Simulation summary

Within DFT (r2SCAN), BaGeSi3O9 [Ama2] is found to have a magnetic moment of 0.0 μ_B/atom.
Sr2HfCo4Si4 [I4/mmm] was studied in DFT (r2SCAN), where its magnetic moment equals 0.0 μ_B/atom.
B20 PdGa was studied in DFT (r2SCAN), where its magnetic moment equals 0.0 μ_B/atom.
Within DFT (r2SCAN), Pd2Pt3Ga [P63/mcm] is found to have a magnetic moment of 0.0 μ_B/atom.